dithorium oxide phosphate (Th2O(PO4)2) [Cmce, No. 64] by r2SCAN -> total magnetic moment per atom 0.00 Bohr magnetons per atom
sodium germanide Na5Ge2 [R-3m, No. 166] by r²SCAN+rVV10 -> total magnetic moment per atom 0.00 Bohr magnetons per atom
aluminum bismuth arsenide Al2BiAs [P-4m2, No. 115] by r²SCAN+rVV10 -> total magnetic moment per atom 0.00 Bohr magnetons per atom
BaCu3Ge2 [C2/m] by r2SCAN -> total magnetic moment per atom 0.00 Bohr magnetons per atom
AsCuGeTe [Pmn21, No. 31] by HSE06 -> total magnetic moment per atom 0.00 Bohr magnetons per atom
Ag2InAlTe4 [I-4] by r²SCAN+rVV10 -> total magnetic moment per atom 0.00 Bohr magnetons per atom
copper gallium aluminum sulfide Cu2GaAlS4 [I-4, No. 82] by r²SCAN+rVV10 -> total magnetic moment per atom 0.00 Bohr magnetons per atom
Mg-Au-In compound MgAu4In [Cmmm, No. 65] by r2SCAN -> total magnetic moment per atom 0.00 Bohr magnetons per atom
GeInTe3 [P-31m, No. 162] by r²SCAN+rVV10 -> total magnetic moment per atom 0.00 Bohr magnetons per atom
La3Pd4Ge4 [Immm] by r2SCAN -> total magnetic moment per atom 0.00 Bohr magnetons per atom
magnesium cadmium telluride MgCd4Te5 [I-4, No. 82] by r²SCAN+rVV10 -> total magnetic moment per atom 0.00 Bohr magnetons per atom
Zr-Ni-Zn compound ZrNi2Zn3 [P6/mmm, No. 191] by r2SCAN -> total magnetic moment per atom 0.00 Bohr magnetons per atom
NaSbP2S6 [P21] by r²SCAN+rVV10 -> total magnetic moment per atom 0.00 Bohr magnetons per atom
NiV4S8 [C2/m] by r2SCAN -> total magnetic moment per atom 0.00 Bohr magnetons per atom
thorium copper carbide Th2CuC2 [I4/mmm, No. 139] by r2SCAN -> total magnetic moment per atom 0.00 Bohr magnetons per atom
Na-Ag-In compound NaAg2In5 [Immm, No. 71] by r2SCAN -> total magnetic moment per atom 0.00 Bohr magnetons per atom
barium strontium magnesium phosphide BaSrMgP2 [Cmc21, No. 36] by r²SCAN+rVV10 -> total magnetic moment per atom 0.00 Bohr magnetons per atom
silver telluride AgTe3 [Im-3m, No. 229] by r²SCAN+rVV10 -> total magnetic moment per atom 0.00 Bohr magnetons per atom
NaSr2AlP3 [C2/m] by r²SCAN+rVV10 -> total magnetic moment per atom 0.00 Bohr magnetons per atom
Cl3OTb2 [C2/m, No. 12] by r²SCAN+rVV10 (remark: 4f moments left out) -> total magnetic moment per atom 0.00 Bohr magnetons per atom
zincblende cobalt mononitride by PBEsol -> total magnetic moment per atom 0.00 Bohr magnetons per atom
half-Heusler ScAuSn [F-43m] by r2SCAN -> total magnetic moment per atom 0.00 Bohr magnetons per atom
yttrium zinc telluride Y2ZnTe [Cmcm, No. 63] by r2SCAN (remark: the magnetic order is undecided) -> total magnetic moment per atom 0.11 Bohr magnetons per atom
potassium cadmium antimonide KCdSb [P4/nmm, No. 129] by r²SCAN+rVV10 -> total magnetic moment per atom 0.00 Bohr magnetons per atom
K2Ag2In [Immm] by r2SCAN -> total magnetic moment per atom 0.00 Bohr magnetons per atom
PZT 75/25 (Pb4Zr3TiO12) [I4mm, No. 107] by r2SCAN -> total magnetic moment per atom 0.00 Bohr magnetons per atom
ThCo2Ni3 [Cmmm] by r2SCAN -> total magnetic moment per atom 0.57 Bohr magnetons per atom
Ca-Au compound Ca5Au3 [I4/mcm, No. 140] by r²SCAN+rVV10 -> total magnetic moment per atom 0.00 Bohr magnetons per atom
vuorelainenite (MnO4V2) by r2SCAN (remark: the magnetic order is undecided) -> total magnetic moment per atom 0.43 Bohr magnetons per atom [lab value: saturation moment per atom = 0.293 μB (spinel)]
As3KSi3 [Pbam, No. 55] by r2SCAN -> total magnetic moment per atom 0.00 Bohr magnetons per atom
Cd2SiS4 [I-42m] by r²SCAN+rVV10 -> total magnetic moment per atom 0.00 Bohr magnetons per atom
platinum indium telluride Pt2InTe3 [P-3m1, No. 164] by r2SCAN -> total magnetic moment per atom 0.00 Bohr magnetons per atom